Ga_As near the Al<sub>2</sub>O<sub>3</sub>/In<sub>0.5</sub>Ga<sub>0.5</sub>As(001) heterointerface on the cation-terminated face, 7.9 Å into the In0.5Ga0.5As from interface 2, the lower cation-terminated (001) face of In0.5Ga0.5As against Al2O3, at a site bonded to 2 Ga + 2 In | r²SCAN (remark: one site in one model; one charge is only metastable; not converged with the cell's size; the same calculation in HSE06 missed its lab check) | defect transition level (+2/+1) above E<sub>V</sub> of In<sub>0.5</sub>Ga<sub>0.5</sub>As -0.44 eV